Computed values

Formula & Space group & Case & Functional & Remark & Result \\
\hline
BaCdF4 & Cmc21 & - & PET-MAD-S 1.6 (machine-learned potential) & - & bulk modulus 41 GPa \\
orthorhombic KAs & Cmcm & - & HSE & doubtful & average band velocity magnitude at E$_F$ 4.943 10⁵ m/s \\
orthorhombic Sc$_3$Sb$_2$S & Immm & in the Sc$_3$As$_2$S lattice & r²SCAN & - & average distance from each atom to its closest neighbor 2.627 Å; mean bond length between the Sb site and its 6 nearest neighbours 2.753 Å \\
orthorhombic RuPdZnGa & Pmmm & - & GGA-PBEsol & - & bulk modulus 197 GPa \\
tetragonal Nb$_2$Cu & P4/nmm & - & HSE & - & density of states within about 0.2 eV of the Fermi energy 0.569 states/eV per atom \\
tetragonal LiCu$_2$BiS$_4$ & I-42m & - & PET-MAD-S 1.6 (machine-learned potential) & - & modulus of rigidity (Hill average) 17.60 GPa; E$_{Hill}$ 47.54 GPa; C$_{11}$ 66.65 GPa; C$_{12}$ 42.50 GPa; C$_{13}$ 46.69 GPa; C$_{33}$ 75.11 GPa \\
tetragonal Ga$_2$AlAs$_3$ & I-4m2 & -1% (001) biaxial strain & r²SCAN & - & strain energy per atom 1.867 meV atom⁻¹; avg. in-plane stress (+ = tension) -1.278 GPa \\
tetragonal FrCsAt$_2$ & P4/mmm & - & PET-MAD-S 1.6 (machine-learned potential) & - & C$_{44}$ 5.85 GPa; ν$_{VRH}$ 0.189; speed of sound (longitudinal, polycrystalline) 1.632 km/s; polycrystalline shear wave velocity 1.010 km/s; Debye temperature derived from elastic moduli 85.38 K \\
cubic Mn$_2$CoSn & F-43m & -2% (111) biaxial strain & AM05 & doubtful: the run may have ended in a false, metastable or unconverged electronic or spin state & DOS spin polarization near E$_F$ -57.86 %; highest spin magnetic moment among all atomic sites 3.175 μ_B \\
cubic HfMnPtRh & F-43m & - & r²SCAN & - & density of states within about 0.2 eV of the Fermi energy 0.632 states/eV per atom; average band velocity magnitude at E$_F$ 5.301 10⁵ m/s; DOS spin polarization near E$_F$ -17.55 %; highest spin magnetic moment among all atomic sites 4.277 μ_B \\
monoclinic gold monosulfide & C2/m & -0.75% (100) biaxial strain & B3PW91 & - & calculated energy band gap 1.84 eV \\
BaCa4Bi2O2 & Pmm2 & - & GGA-PBEsol & - & cell volume per atom 25.7 Å^3/atom \\